- CaW$_2$O$_2$(PO$_4$)$_2$ (No. 70): r²SCAN+U net moment 0.00 μB/atom
- Pd$_2$IrSe$_6$ (No. 12): r²SCAN+rVV10 resistivity times mean free path along worst axis 41.2 ×10⁻¹⁶ Ω m²
- Hf$_2$CuIn (No. 123): r²SCAN mean Bader charge (Hf) 1.00 e, mean Bader charge (Cu) -1.18 e, mean Bader charge (In) -0.82 e
- C$_{18}$H$_{14}$O (No. 2): r²SCAN+rVV10 mean Bader basin volume (C) 10.1 Å³, mean Bader basin volume (H) 6.6 Å³, mean Bader basin volume (O) 18.7 Å³